Calculations on interstitial H (charge 0; as H on metal; nearest metals Zn at 1.8 Å, In at 2.0 Å, Zn at 3.1 Å, In at 3.1 Å and Zn at 3.1 Å) in amorphous phase of In-Ga-Zn-O with 4:2:3 cation stoichiometry with HSE06 on r2SCAN geometries (remark: not checked against measurements; a learned potential made the glass; the structure isn't a minimum in HSE06; this form is never the stable one in HSE06) yield an rms EPR linewidth ΔB_rms (whole pattern, In, Ga and H hyperfine structure) of 19.6 mT, a root-mean-square width of the entire electron spin resonance spectrum arising from indium, gallium and hydrogen hyperfine interactions (neglecting the nucleus that broadens it most) of 15.2 mT and a spin participation ratio (as a fraction of a cell of about 170 atoms) of 0.036.
With ωB97M-V/SMD//B3LYP-D4, we obtain for the second intermediate in the aqueous cleavage of the Ge-H bond of GeH(SiH3)(OH)-H (a cluster model of SiGe) by OH⁻ (3 further explicit waters, etchant at 1 mol/L, associative path; at this point: with the bond broken and a new group on the center) a q_IAO(central Ge) of 1.01 e and an IAO charge q(H) of the leaving atom of -0.54 e.
Calculations on the oxygen–lutetium neutral-atom pair in isolation (lowest electronic state found, relative to the separate atoms) with scalar-relativistic Hartree-Fock (remark: not checked against measurements) yield an E_int at R = 0.2 Å of 8983.0 eV, an E_int at R = 0.25 Å of 5470.7 eV, an E_int at R = 0.3 Å of 3551.6 eV, an E_int at R = 0.35 Å of 2375.2 eV, an E_int at R = 0.4 Å of 1628.7 eV and an E_int at R = 0.45 Å of 1149.6 eV.
With r²SCAN, we obtain for N-doped Σ5 (001) twist grain boundary in fcc Cu (most stable interstitial site, one solute atom per 0.64 nm²) (remark: this method missed its lab check) a ΔE_seg from a bulk Cu interstitial site (negative = attractive) of -0.64 eV.
Calculations on the transition state in the aqueous cleavage of the Ga-O bond of Ga(OH)F(H2O)-OGa(OH)2(H2O) (a cluster model of Ga2O3) by water (3 further explicit waters, in pure water, hydrolysis; at this point: Ga-O breaks) with ωB97M-V/SMD//B3LYP-D4 yield a WBI of the Ga–O bond to the leaving group of 0.10, a q_IAO(central Ga) of 1.40 e and an IAO charge q(O) of the leaving atom of -0.89 e.
With transition-state theory on optB88-vdW//r2SCAN+rVV10, we obtain for tetrakis(dimethylamido)molybdenum adsorbed on a full inhibitor layer of (dimethylamino)trimethylsilane (bound by SiMe3(NMe2) + H* → SiC3H9* + C2H7N; 2.8 per nm²), less one molecule per cell, on amorphous SiO2 with 4.1 OH per nm² (1.45 nm² cell) (remark: not checked against measurements; one patch of a glass that a learned potential made; the slab has a lower form; with estimated vibrations) an activation energy for molecular desorption from the Arrhenius equation at 250 °C of 0.84 eV, a log10(k_des/s⁻¹) for molecular desorption at 150 °C of 8.6, a log10(k_des/s⁻¹) for molecular desorption at 250 °C of 10.5 and a log10(k_des/s⁻¹) for molecular desorption at 350 °C of 11.8.
Calculations on slip by 1/3[1-100] on (0001) in titanium (Ti) (P63/mmc, hexagonal) (under 3% compressive strain along the plane's normal, counting the work against that constant stress) with r²SCAN yield a Burgers vector magnitude of the slip of 1.695 Å.
With ωB97M-V//ωB97X-D3(BJ), we obtain for the gas-phase dissociative electron attachment e⁻ + Co(C2H4)2 → Co(C2H4)⁻ + C2H4 (remark: not checked against measurements; spin-contaminated; a ground state's spin is unsure) a minimum energy thermochemically required for the reaction at 0 K of 1.27 eV.